Computed values

We ran DFT-r2SCAN on F-43m InP containing 6.1×10²⁰ cm⁻³ of As_P defects (3.12% of P sites) (ordered neutral dopants, undoped-host lattice (r2SCAN+rVV10), site sym. -43m) (remark: not checked against measurements) and found that its mean radius R1 of the first coordination shell of As is 2.608 Å, its As off-center displacement is 0.00 Å and its average first-nearest-neighbor (1NN) distance at the host site prior to substitution is 2.549 Å.